Computed values

When GaN2Si2 in P-3m1, No. 164 is calculated with r²SCAN+rVV10, the net spin moment is 0.0 μB/atom.
When cubic perovskite CsF3Mg is calculated with r²SCAN+rVV10, the volumetric mass density is 4.90 g/cc, the decomposition energy ΔEd (compound minus competing phases) is 36 meV/atom and the atomisation energy per atom is 4.57 eV atom⁻¹.
When NaLaAu2Sb2 in P-6m2 is calculated with r²SCAN+rVV10, the net spin moment is 0.0 μB/atom.
We ran DFT-r2SCAN on Ga13Nb5 in Cmmm, No. 65 and found that its G is 98 GPa and its Young's modulus (Y) is 238 GPa.